Simulation summary

At the HSE06@PBE level, a sheet of GeBiSbSe₄ shows a valence band maximum below the vacuum level of 5.83 eV.